DFT results

Q: What does HSE06-D3(BJ)//r2SCAN+rVV10 give for the etch step (*O)3SiF + H2O(g) + H2O(g) → (*O)2SiF(OH) + *OH + H2O(g) (H2O breaking the Si-O back bond, with a second H2O as the proton's relay) on a-SiO₂ (4.1 OH/nm²) (at the Si atom initially bonded to one F (1.58 Å) and three O (1.60, 1.61, 1.63 Å), 1.61 Å bond cleaved, 1.45 nm² surface cell) (remark: one patch of a glass that a learned potential made; one site of one small amorphous model; the reference surface relaxed to a lower form; the surface is metastable, as it has a lower form)?
A: The theoretical energy gap Eg of the thin slab with its surface states prior to the reaction is 7.32 eV, the highest occupied orbital energy of the initial slab on the absolute vacuum scale is -9.17 eV and the lowest unoccupied orbital energy of the initial slab on the absolute vacuum scale is -1.84 eV.

Task: estimate the HSE06-D3(BJ)//r2SCAN+rVV10 result for the etch step (*Si)(*SiH)2SiH + HF(g) + HF(g) → (*Si)(*SiH)2SiF + HF(g) + H2(g) (HF replacing H, with a second HF as the proton's relay) on (110) surface of silicon with every outermost atom terminated by a single hydrogen atom (1.25 nm² surface cell) (remark: its k-points omit Γ, so the gap may be too wide).
Answer: theoretical energy gap Eg of the thin slab with its surface states prior to the reaction 2.51 eV, highest occupied orbital energy of the initial slab on the absolute vacuum scale -5.54 eV, lowest unoccupied orbital energy of the initial slab on the absolute vacuum scale -3.03 eV, theoretical electronic gap of the thin slab model at the TS geometry, counting surface states 2.45 eV, theoretical post-step slab gap (thin slab, incl. surface states, free of gaseous products) 2.51 eV and slab HOMO energy vs. vacuum after reaction, with any gas-phase product removed -5.69 eV

Task: estimate the HSE06-D3(BJ)//r2SCAN+rVV10 result for the etch step (*N)2(*NH)Ti(NH2) + HCl(g) → (*N)2(*NH)TiCl + NH3(g) (HCl replacing NH2; Ti in place of the reacting Si atom) on β-Si₃N₄(0001) with a mixed termination of 6.0 NH₂ nm⁻² and 6.0 NH nm⁻² (1.50 nm² surface cell) (remark: the saddle covers only a later part of the step).
Answer: theoretical electronic gap of the thin slab model at the TS geometry, counting surface states 3.60 eV

Task: estimate the r2SCAN+rVV10 result for the etch step (*Si)3CH + HCl(g) → (*Si)2CH2 + *SiCl (HCl breaking the C-Si back bond) on H/4H-SiC(0001̄) at a coverage of one H on every surface C site (0.98 nm² surface cell) (remark: on the hexagonally stacked one of this polytype's two terraces).
Answer: theoretical energy gap Eg of the thin slab with its surface states prior to the reaction 2.93 eV

Q: What does HSE06-D3(BJ)//r2SCAN+rVV10 give for the etch step (*Ge)2(*GeH)GeH + H2O(g) + NH3(g) → (*Ge)2(*GeH)Ge(OH) + H2(g) + NH3(g) (H2O replacing H, with NH3 as the proton's relay) on Ge(100)(2×1) with two H atoms per dimer (one on each Ge) (1.28 nm² surface cell) (remark: its k-points omit Γ, so the gap may be too wide)?
A: The theoretical energy gap Eg of the thin slab with its surface states prior to the reaction is 1.74 eV, the highest occupied orbital energy of the initial slab on the absolute vacuum scale is -5.11 eV, the lowest unoccupied orbital energy of the initial slab on the absolute vacuum scale is -3.36 eV, the theoretical electronic gap of the thin slab model at the TS geometry, counting surface states is 1.68 eV, the theoretical post-step slab gap (thin slab, incl. surface states, free of gaseous products) is 1.75 eV and the slab HOMO energy vs. vacuum after reaction, with any gas-phase product removed is -5.14 eV.